Simulation summary

| formula | symmetry | case | method | remark | result |
|---|---|---|---|---|---|
| InGaZnO4 | P2/m | Ir on Ga's site, with its cations ordered, in its lowest form at each charge | DD-r²SCAN | not checked against measurements | transition level above valence band (+1/0) 2.64 eV; pressure coefficient of the transition level's height above the valence band (+1/0) -5 meV/GPa; pressure coefficient of the transition level's depth below the conduction band (+1/0) 28 meV/GPa |
| amorphous SiO$_2$ surface bearing 4.1 OH groups per nm² | - | reaction O-H* + Mo(PhEt)2 → O-Mo(PhEt)(PhEt·H)* (Mo(PhEt)2 = bis(ethylbenzene)molybdenum) at a full inhibitor layer of butylphosphonic acid (bound by BuPO3H2 + OH* → PC4H10O3* + H2O; 3.4 per nm²), less one molecule per cell,, 1.45 nm² surface unit cell | HSE06-D3(BJ)//r²SCAN+rVV10 | not checked against measurements; a spectator ligand has slipped on or left its metal; an unconfirmed saddle; one patch of a glass that a learned potential made; the slab has a lower form | transition-state energy (relative to the separated reactants) 2.30 eV; activation barrier (from the adsorbed state) 3.13 eV; shift of the transition-state energy by the inhibitor (inhibited less uninhibited surface, each at its best site) 2.39 eV |
| a 6-atom Rh cluster on Ru(0001), with a quarter layer of O in hcp hollows (2×2) | - | lowest form found, unreacted with the surface | PBEsol | the same calculation in r2SCAN+rVV10 missed its lab check; a larger cell may hold a lower, longer shape; rests on an intact structure that is metastable against reacting with the surface | binding energy per atom against isolated adatoms (positive if bound) 0.78 eV; energy to detach one atom as an isolated adatom 1.20 eV; energy per atom relative to the bulk metal 1.03 eV; binding energy per atom against free atoms (positive if bound) 5.65 eV; energy to split into adsorbed clusters of 4 and 2 atoms 1.68 eV; energy to split into adsorbed clusters of 3 and 3 atoms 1.48 eV |
| bare Mo(110) | - | full inhibitor layer of isopropanol (bound by iPrOH → C3H7O* + ½ H2), 1.54 nm² cell, 3.9 molecules per nm² | optB88-vdW//r²SCAN+rVV10 | r2SCAN+rVV10 missed its lab check on layers' densities and losses; the full layer's count is a toss-up | mean reaction energy per molecule -1.90 eV; reaction energy of putting back the most weakly held molecule -1.65 eV |
| amorphous HfO2 | - | reaction Hf-O + H2O → Hf-OH + H-O of one molecule with one Hf-O bond, mean over 3 typical bonds | rev-vdW-DF2 on r²SCAN+rVV10 geometries | the same calculation in r2SCAN+rVV10 missed its lab check on reaction energies; a learned potential made the glass; the search is unsure in glasses with a metal; many such bonds gave no path; at some sites the attacked bond doesn't fully break; the search may have missed a lower form; at some sites it includes a lasting rearrangement of the glass | reaction energy (from the free gas and the empty glass, negative if favourable) 0.82 eV |